Calculations on O on N's site next to interstitial H in h-BN (P63/mmc) (at the measured lattice, charge +1, spin 1/2, about Cs symmetry, nucleus: B with 3 N at 1.43 to 1.45 Å, 2.97 Å from the atom with the most spin, mean of 2 alike) with r2SCAN on HSE06 geometries (remark: in a test radical the isotropic part was over 25% off the all-electron value) yield an isotropic component of the boron-11 hyperfine interaction of -4.30 MHz and an A_dip(¹¹B) (A∥ = A_iso + 2A_dip) of -0.86 MHz.
Calculations on a vacancy–B defect pair (v_{Si}–B_{Si}) in 3C-CSi (3C polytype, charge -1, spin 1, about Cs symmetry, nucleus: B with 4 C at 1.66 to 1.79 Å, part of the defect, 4.96 Å from the atom with the most spin) with PBEsol on HSE06 geometries (remark: the ground state is unsure; may be spin-contaminated) yield an isotropic component of the boron-11 hyperfine interaction of 2.23 MHz, an A_dip(¹¹B) (A∥ = A_iso + 2A_dip) of -0.25 MHz and a spin density integrated over the atom's Voronoi cell of 0.001 electrons.